First-principles data

Q: What does DFT (PBEsol) give for LiFeSn$_{2}$O$_{6}$ (C2/c) (remark: not the ground state; doubtful)?
A: The hole effective mass (harmonic mean over directions) is 4.186 m_0.

Task: estimate the DFT (r2SCAN) result for a (110)-oriented surface of MgHf$_{4}$Zn$_{5}$ (P4/mmm) (slab thickness = 9.1 Å).
Answer: vacuum work function 4.20 eV

Q: What does DFT (r2SCAN) give for Zr$_{3}$Mn$_{3}$Ge$_{2}$Si (P$\bar{6}$2m) (remark: doubtful)?
A: The elastic constant C$_{44}$ is 106.4 GPa, the Poisson's ratio (Voigt–Reuss–Hill average) is 0.222, the longitudinal sound speed in the polycrystalline material is 5.907 km s⁻¹, the polycrystalline transverse sound velocity is 3.530 km s⁻¹ and the elastic-constant Debye temperature T$_{D}$ is 454.5 K.

Q: What does PET-OMat-S+D3(BJ) (machine-learned potential) give for InGaS$_{2}$Se (Cm)?
A: The bulk modulus K is 32 GPa.

Task: estimate the WC result for a (110)-oriented surface of SrPbSe$_{2}$ (P4/mmm) (slab thickness = 18.4 Å) (remark: doubtful: it includes the strain energy of another functional's geometry).
Answer: surface energy γ 0.20 J/m2

Q: What does DFT (PBEsol) give for YHfIr$_{2}$ (Immm)?
A: The density of states within about 0.4 eV of the Fermi energy is 0.629 states/eV per atom.

Q: What does DFT (r2SCAN) give for carbon-site boron in Ta$_{3}$Al$_{2}$C (P4$_{1}$32) (on 1 of 4 sublattice sites)?
A: The lattice parameter a is 7.085 angstrom, the average bond length at the dopant site (6 nearest neighbors) is 2.252 angstrom and the relative change in mean atomic volume is 0.938 %.

Q: What does MS-PBEl give for Ti$_{2}$V$_{2}$N (P4/mmm)?
A: The mean atomic volume is 13.3 A^3/atom.

Q: What does r²SCAN+D3(BJ) give for a neutral Cd vacancy (site 5 of 5) in Cd5ZnS6 (Pm) (24-atom cell) (remark: doubtful: the moment doesn't fit the electron count, so bands are partly filled on this k-mesh)?
A: The net μ$_{spin}$ per cell is 1.855 Bohr magnetons and the maximum site-projected spin moment is 0.349 Bohr magnetons.

Task: estimate the hybrid DFT (HSE06) result for a neutral Pd-on-Se antisite (next to 3 Pd) in Pd2SnTe3Se3 (Cm) (27-atom cell, from the pure elements) (remark: doubtful: it includes the strain energy of another functional's geometry).
Answer: formation energy -0.71 eV

Task: estimate the DFT (LDA) result for a (001)-oriented surface of PtPd$_{8}$Sn$_{2}$ (Immm) (slab thickness = 5.9 Å) (remark: doubtful: it includes the strain energy of another functional's geometry).
Answer: surface energy γ 1.85 J/m2

Task: estimate the PET-MAD-S 1.6 (machine-learned potential) result for silicon-site lead (site 1 of 7) in Sn$_{4}$Ge$_{5}$Si$_{7}$ (Cm) (on 1 of 14 sublattice sites).
Answer: substitutional energy 0.71 eV

Q: What does DFT (r2SCAN) give for antimony-site silicon (4-fold site) in Sr$_{2}$Ag$_{4}$BiSb$_{3}$ (C222) (on 1 of 9 sublattice sites)?
A: The lattice parameter a is 6.566 angstrom, the cell length b is 6.621 angstrom, the c lattice constant is 12.07 angstrom, the average bond length at the dopant site (4 nearest neighbors) is 2.600 angstrom and the relative change in mean atomic volume is -1.869 %.

Q: What does DFT (r2SCAN) give for the (110) surface of WCr (Pm-3m) (8.5 Å film)?
A: The density of states within about 0.2 eV of the Fermi energy is 0.925 states/eV per atom.

Q: What does DFT (PBEsol) give for neutral antisite indium on the cobalt sublattice (9-fold site) in La$_{3}$Co$_{2}$In$_{4}$ (P3) (27-atom supercell, referenced to the pure elements)?
A: The formation energy is 0.25 eV.

Task: estimate the MACE-MPA-0 (machine-learned potential) result for Ru substituting for Ir in HfIrAl2 (Cmcm) (1 in 8).
Answer: substitutional energy 0.86 eV

Task: estimate the optB88-vdW result for a (100)-oriented surface of CaPdCd (Pnma) (slab thickness = 10.8 Å).
Answer: theoretical band gap 0.00 eV

Q: What does DFT (LDA) give for antimony-site germanium (site 4 of 7) in InGa$_{5}$AlSb$_{7}$ (Cm) (on 1 of 21 sublattice sites) (remark: doubtful: it includes the strain energy of another functional's geometry)?
A: The substitutional energy is 0.50 eV.

Task: estimate the DFT (PBEsol) result for Sn substituting for Ge (site 1 of 5) in VMo3Ge5Si3 (Pm) (1 in 10).
Answer: substitutional energy 0.71 eV

Task: estimate the DFT (r2SCAN) result for a (001)-oriented surface of Ca$_{3}$MgIn (Cmcm) (slab thickness = 8.2 Å).
Answer: theoretical band gap 0.00 eV

Task: estimate the DFT (r2SCAN) result for a (010)-oriented surface of TlNi$_{3}$O$_{6}$ (C2/m) (slab thickness = 12.7 Å).
Answer: electron affinity χ 5.52 eV

Task: estimate the r²SCAN+SOC result for Ga3Al2PSb4 (R3m).
Answer: density of states within about 0.2 eV of the Fermi energy 0.022 states/eV per atom

Q: What does vdW-DF3-opt1 give for a (110)-oriented surface of fluorite-type PtSn$_{2}$ (Fm$\bar{3}$m) (slab thickness = 4.6 Å) (remark: doubtful)?
A: The vacuum work function is 4.57 eV.

Task: estimate the DFT (LDA) result for a neutral B interstitial in MoSi (P4/nmm) (32-atom cell).
Answer: density of states within about 0.4 eV of the Fermi energy 0.379 states/eV per atom

Task: estimate the r²SCAN+SOC result for a neutral lanthanum vacancy in LaY$_{2}$AlC (P4/mmm) (40-atom supercell, referenced to the pure elements).
Answer: formation energy 3.60 eV

Q: What does hybrid DFT (HSE06) give for a neutral titanium vacancy in Ti$_{2}$Cr$_{2}$C$_{3}$N (R$\bar{3}$m) (32-atom supercell, referenced to the pure elements) (remark: doubtful: it includes the strain energy of another functional's geometry)?
A: The formation energy is -0.81 eV.

Q: What does DFT (r2SCAN) give for WPd$_{4}$ (I4/m)?
A: The density of states within about 0.2 eV of the Fermi energy is 0.701 states/eV per atom.

Task: estimate the DFT (PBEsol) result for ZrCuAgSi2 (F222) (remark: doubtful: it relaxed to a cell whose proportions differ from the given one's by over 8%).
Answer: density of states within about 0.4 eV of the Fermi energy 0.282 states/eV per atom and energy relative to the composition-weighted average of ZrCu$_{2}$Si$_{2}$ and ZrAg$_{2}$Si$_{2}$ in their I4/mmm forms 32.91 meV atom⁻¹

Q: What does DFT (PBEsol) give for molybdenum-site indium in MoP$_{2}$ (Cmc2$_{1}$) (x_In = 25%)?
A: The density of states within about 0.4 eV of the Fermi energy is 0.287 states/eV per atom.

Q: What does hybrid DFT (HSE06) give for ZnAlGaSiAs$_{4}$ (I$\bar{4}$) (remark: doubtful: two programs disagree under PBEsol)?
A: The conduction-band effective mass is 0.33 m_0.

Q: What does DFT (r2SCAN) give for a neutral Mg vacancy in MgZr3Rh4 (R-3m) (32-atom cell)?
A: The mean outward displacement of first-shell atoms from the defect site is 0.000 angstrom and the maximum host-atom displacement is 0.079 angstrom.

Q: What does r²SCAN-L give for neutral oxygen at an interstitial site in AgF$_{3}$ (Im$\bar{3}$) (32-site supercell, μ_F at the F-rich limit) (remark: doubtful: it includes the strain energy of another functional's geometry)?
A: The formation energy is 1.34 eV.